CaAu2Ge2 [I4/mmm] / HISS / calculated bandgap: 0.00 eV
In4 N3 P1 [P-43m] / GGA-PBEsol (remark: without LO-TO splitting) / maximum zone-center phonon frequency (no LO-TO splitting): 488 1/cm
ordered Na$_{0.75}$Li$_{0.25}$Cl$_{0.5}$I$_{0.5}$ [C2] / r²SCAN / conduction-band effective mass: 0.40 m_e
As1 Cu1 In2 Se2 [I-4m2], -3% biaxial strain in the (001) plane / PBEsol+SOC (remark: without LO-TO splitting) / maximum zone-center phonon frequency (no LO-TO splitting): 231 1/cm
Ag1 Zn1 Zr2 [P4/mmm] / HSE (remark: without LO-TO splitting) / maximum zone-center phonon frequency (no LO-TO splitting): 180 1/cm
Al6 Fe1 Hf1 Os2 Ti2 [Imm2] / vdW-DF-cx (remark: doubtful) / directionally averaged hole effective mass (harmonic mean): 0.642 m_e
ScSi [Pnma], on the lattice of TiSi / HSE / N(E) within ~0.2 eV of E$_F$: 0.402 states/eV per atom
Ga4 Mn3 Re1 Si4 [I4mm] / r²SCAN / average volume per atom: 12.5 A^3/atom
In2CO [P-4m2] / GGA-PBEsol / softest optical mode frequency at q = 0 (negative if unstable): 118.5 1/cm / κ$_L$ perpendicular to c at room temperature: 46.59 W/(m·K)
Bi1 F4 Tl1 [R-3m] / GGA-PBEsol / formation energy per atom: -2.18 eV per atom
Se2 Sn1 Te2 Zn2 [P2], at 6 GPa / PET-MAD-S 1.6 (machine-learned potential) (remark: without LO-TO splitting) / maximum zone-center phonon frequency (no LO-TO splitting): 242 1/cm
H6 Ir1 K1 Pb1 [P3m1] / mBJ / calculated bandgap: 2.59 eV
ordered Mo$_{0.75}$W$_{0.25}$O$_3$ [P1], -3% biaxial strain in the (001) plane / HISS+SOC / calculated E$_g$^dir: 3.630 eV / E$_{strained}$ − E$_{unstrained}$: 5.827 meV/atom / avg. in-plane stress (+ = tension): -2.629 GPa
Mg2ZnCdTi2O8 [Imm2] / optB86b-vdW (remark: doubtful: it includes the strain energy of another functional's geometry) / formation energy per atom: -2.67 eV per atom
chalcopyrite silver aluminum selenide [I-42d] / GGA-PBEsol / stiffness matrix element C44: 23.06 GPa / ν$_H$: 0.366 / longitudinal sound velocity v$_l$ (polycrystalline): 4.139 km s⁻¹ / isotropic aggregate V$_S$: 1.903 km s⁻¹ / Debye temperature from elastic constants: 221.0 K
Cl4 O1 Os1 Tl1 [C2/m], +1% biaxial strain in the (100) plane / r²SCAN+rVV10 / softest optical mode frequency at q = 0 (negative if unstable): 41.89 1/cm
Bi1 In2 Ni1 Sn1 [P3m1] / PET-OMat-S (machine-learned potential) / formation energy per atom: 0.05 eV per atom
Br6 Li2 Th1 [P-31m] / HSE06+D3(BJ) / average volume per atom: 27.9 A^3/atom
Fe1 Ir1 Ni1 V1 [P-1] / GGA-PBEsol (remark: doubtful) / N(E) within ~0.4 eV of E$_F$: 0.733 states/eV per atom / spin polarization ratio near the Fermi energy: -25.99 % / maximum local spin moment: 1.974 Bohr magnetons
In2GaAl2Sb5 [R3m], at 0.5 GPa / HSE12 / calculated bandgap: 0.86 eV
Rh1 Ta1 Zr2 [Cmmm] / r²SCAN / unit cell dimension a: 4.660 angstrom / length of lattice vector b: 4.661 angstrom / c lattice constant: 6.972 angstrom / D$_{calc}$: 10.23 g/cm3 / mean nearest-neighbour (NN) spacing: 2.879 angstrom / mean interatomic distance between rhodium and its 8 nearest neighbouring atoms: 2.848 angstrom
Mg$_2$GeO$_4$ (magnesium orthogermanate) [Imma], on the lattice of Mg2ZrO4 / AM05+U / calculated bandgap: 2.26 eV; vs observed: Mg2GeO4 (spinel, Fd-3m): optical gap 5.1 eV (film, spectroscopic ellipsometry)
N2 Zr3 [R-3m], at 4.5 GPa / HSE (remark: doubtful: the average over energy may be far from the value at the Fermi level itself, and can even change the other way) / N(E) within ~0.2 eV of E$_F$: 0.294 states/eV per atom
ordered In$_{0.2}$Al$_{0.8}$P$_{0.6}$As$_{0.4}$ [Imm2] / TASK (remark: doubtful) / conduction-band effective mass: 0.33 m_e